Calculated properties

We ran DFT-PBEsol on the band of the rock of CH3 bonded to Si (the higher in wavenumber of 2 such; 4 modes per cell) at the reacting site after the step O-H* + SiMe3(NC4H8) → O-SiMe2(NC4H8)* + CH4 on OH-terminated α-cristobalite SiO2(101) with 4.9 single Si-OH groups per nm² (A_cell = 1.6 nm²) (remark: not checked against measurements; the product may have lower forms) and found that its IIR per cell (E ⊥ surface) is 53 km/mol. We ran DFT-PBEsol on the band of the Ru-C stretch of CH bonded to two C and Ru (2 modes per cell) at the reacting site after the step N-H* + RuCp2 → N-Ru(C5H5)* + CpH on β-Si3N4(0001) with 6.0 NH2 and 6.0 NH per nm² (1.5 nm² cell) (remark: not checked against measurements; the product may have lower forms; less sure, as it couples to atoms that were held) and found that its IIR per cell (E ⊥ surface) is 7.1 km/mol. When the band of the antisymmetric N-H stretch of NH2 bonded to Si (3 modes per cell) at the reacting site before the step N-H* + SiMe3(NMe2) → N-SiMe3* + HNMe2 on Si(100)-(2×1), with one NH2 and one H on each dimer, and every NH2 on the same side of the row (1.2 nm² cell) is calculated with r2SCAN+rVV10 (remark: not checked against measurements), the IIR per cell (E ⊥ surface) is 3.1 km/mol.